| crystal | case | theory | remark | enthalpy relative to the separated reactants at 298 K [kJ mol⁻¹] |
|---|---|---|---|---|
| intermediate formed when CuI undergoes gas-phase ligand exchange with Al(CH3)3 to yield Cu(CH3) and Al(CH3)2I | singlet state, after bond formation but before bond cleavage | r2SCAN-D4//ωB97X-D3(BJ) | not checked against measurements | -154.5 |
| entrance-channel complex of the gas-phase TaBr5 + AlH(CH3)2 → TaHBr4 + Al(CH3)2Br exchange reaction | total electron spin 0 | ωB97M-V//ωB97X-D3(BJ) | not checked against measurements | -71.5 |
| prereaction complex for the insertion Si2H6(g) + SiH2(g) → Si3H8(g) | total electron spin 0 | PW6B95-D3(BJ)//ωB97X-D3(BJ) | not checked against measurements | -68.0 |
| the reactant complex of the gas-phase protolysis SiHCl3 + N2H4 → SiHCl2NHNH2 + HCl | singlet | r2SCAN-D4//ωB97X-D3(BJ) | not checked against measurements | -34.3 |
| the reactant complex of the gas-phase insertion MoCl5 + SiF2 → Mo(SiClF2)Cl4 | doublet | r2SCAN-D4//ωB97X-D3(BJ) | not checked against measurements | -33.5 |
| pre-reaction complex in the gas-phase reaction of WCl5 with SiF(OH)(OSiH3)2 to give W(OSiF(OSiH3)2)Cl4 and HCl | doublet; second reactant: a molecular model of a silanol beside a fluoride; surface modeled: silica | PW6B95-D3(BJ)//ωB97X-D3(BJ) | not checked against measurements; strong spin-orbit coupling is left out | -84.2 |
| product complex of the gas-phase abstraction Co(tmeda)Cl2 + SiH3 → Co(tmeda)Cl + SiH3Cl | triplet; tmeda: tetramethylethylenediamine | ωB97M-V//ωB97X-D3(BJ) | not checked against measurements; spin-contaminated | -121.7 |
| reactant complex of the gas-phase reaction Si(CH3)3(NHSi(CH3)3) + Si(OH)(NH2)3 → Si(CH3)3(OSi(NH2)3) + Si(CH3)3(NH2) | singlet; second reactant: a molecular model of a silanol on nitride; surface modeled: silicon nitride | PW6B95-D3(BJ)//ωB97X-D3(BJ) | not checked against measurements | -32.5 |
| the reactant complex of the gas-phase reaction Hf(CH3O)3Cp + HOSiH2OSiH2OH → Hf(OSiH2OSiH2OH)(CH3O)2Cp + CH3OH | singlet; path: direct proton transfer from the second OH; second reactant: a molecular model of a pair of neighbouring silanols; surface modeled: silica | r2SCAN-D4//ωB97X-D3(BJ) | not checked against measurements | -68.3 |
| pre-reaction complex of the gas-phase protolysis MoOCl4 + N2H4 → MoO(NH2NH)Cl3 + HCl | total electron spin 0 | ωB97M-V//ωB97X-D3(BJ) | not checked against measurements | -92.3 |
| an intermediate of the gas-phase ligand exchange Al(CH3CH(CH3)O)(CH3)2 + SiH2Cl2 → Al(CH3)2Cl + SiH2ClOCH(CH3)2 | singlet, with both the old and the new bonds, off the path | PBE0-D3(BJ)//ωB97X-D3(BJ) | not checked against measurements | -65.6 |
| pre-reaction complex of the gas-phase protolysis TaF5 + N2H4 → Ta(NH2NH)F4 + HF | total electron spin 0 | r2SCAN-D4//ωB97X-D3(BJ) | not checked against measurements | -136.6 |
| pre-reaction complex of the gas-phase protolysis MoO2Br2 + H2O2 → MoO2(OOH)Br + HBr | total electron spin 0 | ωB97M-V//ωB97X-D3(BJ) | not checked against measurements | -35.3 |
| intermediate formed when ScCl3 undergoes gas-phase ligand exchange with AlH(CH3)2 to yield ScHCl2 and Al(CH3)2Cl | singlet state, after bond formation but before bond cleavage | PW6B95-D3(BJ)//ωB97X-D3(BJ) | not checked against measurements | -156.9 |
| entrance-channel complex of the gas-phase SiH2I2 + AlH3 → SiH3I + AlH2I exchange reaction | total electron spin 0 | r2SCAN-D4//ωB97X-D3(BJ) | not checked against measurements | -36.5 |
| pre-reaction complex of the gas-phase protolysis PtCl2(CO)2 + N2H4 → Pt(NH2NH)Cl(CO)2 + HCl | total electron spin 0 | PBE0-D3(BJ)//ωB97X-D3(BJ) | not checked against measurements | -28.2 |